Calculated properties

1. Zr5Pb3P in P6_3/mcm, No. 193, neutral P-site vacancy, 36-atom supercell: r²SCAN+rVV10 density of states within about 0.4 eV of the Fermi level 0.548 states/eV per atom
2. VCr8 in I4/mmm, (100) surface, 8.5 Å film: DFT-HSE06 theoretical band gap 0.00 eV
3. chalcopyrite CdSiP2, Cr on the Cd site, sublattice concentration 1/10: DFT-PBEsol substitution energy 1.01 eV
4. LaCoGe2(001) surface in Cmcm, No. 63, 12.6 Å slab: r²SCAN+rVV10 work function 3.89 eV
5. MgCd2Hg2S5(100) surface in I-4m2, No. 119, 4.1 Å slab: r²SCAN+D4 electron affinity 3.95 eV
6. Rb3Na6SbAs2O12 in I222, No. 23: DFT-r2SCAN density 3.692 g/cm³, mean distance to the nearest neighbour 2.040 Å, lattice constant a 5.834 Å, lattice constant b 7.554 Å, lattice constant c 17.51 Å, mean distance from Sb to its 4 nearest neighbours 1.888 Å
7. Y3Cu2In3 in P31m, neutral In vacancy, 24-atom cell, from the pure elements: r²SCAN+SOC defect formation energy 2.00 eV
8. Ir2Rh in P4/mmm, (101) surface, 10.5 Å film: r²SCAN+SOC (remark: doubtful: it includes the strain energy of another functional's geometry) surface energy 2.77 J/m²
9. IrIn6 in P4/mmm, No. 123, Ge on the In site (site 1 of 3), sublattice concentration 1/24: DFT-HSE06 density of states within about 0.4 eV of the Fermi level 0.348 states/eV per atom
10. HfSiC2 in P6_3mc, No. 186, Sb on the Si site (site 2 of 2), sublattice concentration 1/12: DFT-r2SCAN lattice constant a 3.317 Å, lattice constant c 22.30 Å, mean distance from the doped site to its 4 nearest neighbours 2.194 Å, change in volume per atom 1.677 %
11. RbTlS(110) surface in C2/m, No. 12, 4.2 Å slab: DFT (LDA) electron affinity 2.06 eV
12. Ti3WIr2 in P4/mmm, (110) surface, 8.8 Å film: DFT-HSE06 theoretical band gap 0.00 eV
13. VRh3 in Pm-3m, No. 221, Fe on the vanadium site, 12.5% Fe-doped: LDA+SOC density of states within about 0.4 eV of the Fermi level 0.835 states/eV per atom, net spin moment of the cell 4.006 μB, largest spin moment on one atom 2.947 μB, largest orbital moment on one atom, in size 0.064 μB
14. Sc3TaNb2C6 in C2/m, neutral Nb-on-Sc antisite (site 2 of 2), 36-atom cell: DFT-PBEsol density of states within about 0.4 eV of the Fermi level 0.198 states/eV per atom
15. scheelite-type ScVO4 in I4_1/a, No. 88, Zn on the Sc site, sublattice concentration 1/10: r²SCAN+rVV10 substitution energy 8.43 eV
16. KNa2P in Pmmn, (100) surface, 4.9 Å film: r²SCAN+rVV10 surface energy 0.45 J/m²